Computed values

When the (010) TiGa2F8 surface (space group C2/m) (film thickness 3.4 Å) is calculated with LDA (remark: doubtful: it includes the strain energy of another functional's geometry), the surface energy σ is 0.9 J/m^2.

We ran PBEsol on the (11-20) Mg4Ag3Sn surface (space group R-3m) (film thickness 9.5 Å) and found that its surface energy σ is 0.8 J/m^2.

When the (111) Hf2Co6B surface (space group Fm-3m) (film thickness 4.3 Å) is calculated with PET-OMat-S (machine-learned potential), the surface energy σ is 2.2 J/m^2.

When the (100) surface of BaZnOS (space group Pca21) (12.5 Å film) is calculated with r²SCAN, the surface energy σ is 0.4 J/m^2.